MgAg2SiS4 (space group I-4, #82), (001) biaxial strain, ε = +4.5% | GGA-PBEsol | strain energy E_s: 13.62 meV atom⁻¹ | mean in-plane stress (negative in compression): 2.233 GPa
Co2CuAl2 (space group R-3m), -1.2% biaxial strain in the (0001) plane | EAM (force field) | strain energy E_s: 1.896 meV atom⁻¹ | mean in-plane stress (negative in compression): -2.030 GPa